First-principles data

Formula; Case; Method; Remark; Result
Pt substituting for one Si atom at a depth of 5.1 Å in Si/Ti-terminated Ti5Si3(0001); -; r²SCAN+rVV10 on rescaled rev-vdW-DF2 geometries; "the same calculation in rev-vdW-DF2 missed its lab check on pure metals; the slab may have a lower magnetic state"; ΔE_sub (Pt from Pt(s), Si to Si(s)) 0.44 eV
ferromagnetic Co(0001) with one Co atom at a depth of 4.0 Å replaced by Zr; -; r²SCAN+rVV10 on rescaled rev-vdW-DF2 geometries; the same calculation in rev-vdW-DF2 missed its lab check on pure metals; incorporation energy of Zr in place of Co with respect to crystalline Zr and ferromagnetic crystalline Co 0.76 eV
Pt in place of one Ni atom in the top plane of the ferromagnetic Ni(100) surface; -; r²SCAN+rVV10 on rescaled rev-vdW-DF2 geometries; the same calculation in rev-vdW-DF2 missed its lab check on pure metals; "incorporation energy of Pt in place of Ni with respect to crystalline Pt and ferromagnetic crystalline Ni -0.60 eV; E_seg (vs. equivalent site 5.2 Å deep, negative when this site is preferred) -0.39 eV"
one palladium atom replacing silicon 4.2 Å into CsCl-type RuSi from the (110) facet terminated by ruthenium and silicon; -; r²SCAN+rVV10 on rescaled rev-vdW-DF2 geometries; the same calculation in rev-vdW-DF2 missed its lab check on pure metals; ΔE_sub (Pd from Pd(s), Si to Si(s)) 2.49 eV
Si-terminated Mo3Si(110) with one Si atom in the surface plane replaced by Pd; -; RPBE on rescaled rev-vdW-DF2 geometries; the same calculation in rev-vdW-DF2 missed its lab check on pure metals; "ΔE_sub (Pd from Pd(s), Si to Si(s)) 1.19 eV; E_seg (vs. equivalent site 3.2 Å deep, negative when this site is preferred) -0.19 eV"
Hf substituted for one Ti atom 4.2 Å below the TiN(100) surface; -; r²SCAN+rVV10 on rescaled rev-vdW-DF2 geometries; the same calculation in rev-vdW-DF2 missed its lab check on pure metals; ΔE_sub (Hf from Hf(s), Ti to Ti(s)) 0.22 eV
substitutional H at a top-layer Ru site of Al/Ru-terminated RuAl(110); H relaxed to one side of the vacancy, including the energy of vacancy formation; RPBE on rescaled rev-vdW-DF2 geometries; the same calculation in rev-vdW-DF2 missed its lab check on pure metals; "E_f(H_Ru) with μ_H = ½ E(H2, g) and μ_Ru from bulk Ru 0.02 eV; E_seg (vs. equivalent site 4.2 Å deep, negative when this site is preferred) -1.60 eV"
substitutional P on the Cu site in amorphous Cu50Ta50; averaged over the different sites; RPBE on r²SCAN geometries; "not checked against measurements; a learned potential made the glass; only 2 sites gave a value"; energy of substitution with P and Cu chemical potentials taken from the bulk elements -1.34 eV
substitutional Y on the Zr site in amorphous Zr41Si11N48; averaged over the different sites; RPBE on r²SCAN geometries; "not checked against measurements; a learned potential made the glass"; energy of substitution with Y and Zr chemical potentials taken from the bulk elements 0.24 eV
Nb_Pd in Pd(100) (site depth 3.9 Å); -; BEEF-vdW on rescaled rev-vdW-DF2 geometries; the same calculation in rev-vdW-DF2 missed its lab check on pure metals; ΔE_sub (Nb from Nb(s), Pd to Pd(s)) -2.67 eV
one Ta atom filling a single Si vacancy 2.1 Å beneath the Sc-terminated (010) facet of ScSi; axes c < a < b, Ta relaxes off the site; BEEF-vdW on rescaled rev-vdW-DF2 geometries; "the same calculation in rev-vdW-DF2 missed its lab check on pure metals; a host atom moved far off its site"; ΔE_sub (Ta from Ta(s), Si to Si(s)) 3.26 eV
Hf on one N site 0.8 Å below the N-terminated ε-TaN(10-11) surface; Hf moves off-site on relaxation; rev-vdW-DF2; this method missed its lab check on pure metals; energy to substitute Hf for N, with Hf from Hf(s) and N released as gaseous NH3 minus 3/2 H2 2.18 eV
stepped Rh(211) with one top-plane Rh atom replaced by Ir; -; RPBE on rescaled rev-vdW-DF2 geometries; the same calculation in rev-vdW-DF2 missed its lab check on pure metals; "ΔE_sub (Ir from Ir(s), Rh to Rh(s)) 0.26 eV; E_seg (vs. equivalent site 4.5 Å deep, negative when this site is preferred) 0.34 eV"
iridium replacing one host atom in the outermost plane of the copper (110) surface; -; rev-vdW-DF2; this method missed its lab check on pure metals; "ΔE_sub (Ir from Ir(s), Cu to Cu(s)) 1.27 eV; E_seg (vs. equivalent site 3.7 Å deep, negative when this site is preferred) 1.03 eV"
substitutional Hf on the Ru site in amorphous Ru72B28; averaged over the different sites; PBEsol on r²SCAN geometries; "not checked against measurements; a learned potential made the glass"; energy of substitution with Hf and Ru chemical potentials taken from the bulk elements -1.13 eV
substitutional Nb on the Ta site in amorphous Ni50Ta50; averaged over the different sites; r²SCAN; "not checked against measurements; a learned potential made the glass; only 2 sites gave a value"; energy of substitution with Nb and Ta chemical potentials taken from the bulk elements 0.03 eV
Zn in place of one Ti atom in the top plane of the Ti(0001) surface; -; r²SCAN+rVV10 on rescaled rev-vdW-DF2 geometries; "the same calculation in rev-vdW-DF2 missed its lab check on pure metals; magnetic, but relaxed without spin"; "ΔE_sub (Zn from Zn(s), Ti to Ti(s)) -0.94 eV; E_seg (vs. equivalent site 4.5 Å deep, negative when this site is preferred) -0.54 eV"
molybdenum replacing one silicon atom in the outermost layer of the (210) surface of TiSi terminated by silicon and titanium; b shortest, a longest axis (b < c < a); BEEF-vdW on rescaled rev-vdW-DF2 geometries; the same calculation in rev-vdW-DF2 missed its lab check on pure metals; "ΔE_sub (Mo from Mo(s), Si to Si(s)) 2.73 eV; E_seg (vs. equivalent site 5.0 Å deep, negative when this site is preferred) -0.09 eV"
Rh in place of one Si atom 1.5 Å below the Si-terminated IrSi(011) surface; axes b < a < c; RPBE on rescaled rev-vdW-DF2 geometries; "the same calculation in rev-vdW-DF2 missed its lab check on pure metals; a whole plane shifted sideways, so it may depend on the slab's size"; ΔE_sub (Rh from Rh(s), Si to Si(s)) 2.46 eV
substitutional W on the Ni site in amorphous Ni55W45; averaged over the different sites; PBEsol on r²SCAN geometries; "not checked against measurements; a learned potential made the glass"; energy of substitution with W and Ni chemical potentials taken from the bulk elements 0.71 eV
Zr in place of one Ru atom 2.3 Å below the Ru(10-11) surface; -; BEEF-vdW on rescaled rev-vdW-DF2 geometries; the same calculation in rev-vdW-DF2 missed its lab check on pure metals; "ΔE_sub (Zr from Zr(s), Ru to Ru(s)) -0.73 eV; E_seg (vs. equivalent site 4.4 Å deep, negative when this site is preferred) -0.23 eV"
Sc in place of one Rh atom 0.2 Å below the Al/Rh-terminated RhAl(110) surface; -; rev-vdW-DF2; this method missed its lab check on pure metals; "ΔE_sub (Sc from Sc(s), Rh to Rh(s)) 0.77 eV; E_seg (vs. equivalent site 4.3 Å deep, negative when this site is preferred) -1.50 eV"
substitutional Nb on one Si site 5.1 Å below the Si-terminated PtSi(011) surface; unit cell with b < a < c; BEEF-vdW on rescaled rev-vdW-DF2 geometries; the same calculation in rev-vdW-DF2 missed its lab check on pure metals; ΔE_sub (Nb from Nb(s), Si to Si(s)) 1.87 eV
Rh substituting for one Co atom at a depth of 3.0 Å in Co/Si-terminated CoSi(100); -; r²SCAN+rVV10 on rescaled rev-vdW-DF2 geometries; "the same calculation in rev-vdW-DF2 missed its lab check on pure metals; the slab may have a lower magnetic state; the clean slab may be magnetic"; incorporation energy of Rh in place of Co with respect to crystalline Rh and ferromagnetic crystalline Co -0.28 eV